Simulation summary

Formula	Case	Functional	Remark	Result
amorphous indium-zinc oxide (1:1 In:Zn)	O atom (bonded to 2 In and 2 Zn; 3.37 Å from the defect) at an O vacancy (charge 0; the missing O was bonded to 1 In and 3 Zn; nearest metals In at 1.7 Å, Zn at 1.7 Å, Zn at 1.7 Å, Zn at 2.6 Å and Zn at 3.3 Å)	r2SCAN	not checked against measurements; a learned potential made the glass; with the core hole its sign may differ	O 1s binding energy shift without final-state effects, relative to the O average in the defect-free film 0.13 eV; O 1s binding energy shift without final-state effects, relative to the same atom in the absence of the defect -0.35 eV
hexagonal lanthanum sesquioxide	complex of a Ge-on-La substitution and a N-on-O substitution, charge +2, at a 4-fold site of O, C1 symmetry, local vibrational mode: the 2nd highest of 3 found about its light atoms	PBEsol at r²SCAN's lattice	its lab check passed, but had no case like this; further local modes may be missing	harmonic frequency ω 647 cm⁻¹
Ga vacancy in freestanding monolayer GaTe	-	HSE06	a further charge may be stable	stable charge state at midgap Fermi level -1 e; highest stable charge state 1 e; most negative stable charge state -1 e
brookite TiO2 with 1 Al for Ti and 1 F for O in 8 formula units	lowest arrangement found, stress-free	HSE06 on r²SCAN+rVV10 geometries	the same calculation in r2SCAN+rVV10 missed its lab check; these methods wrongly put other TiO2 phases below rutile; the brookite cell's phonons weren't tested	energy with the rutile phase taken as zero -28.1 meV per formula unit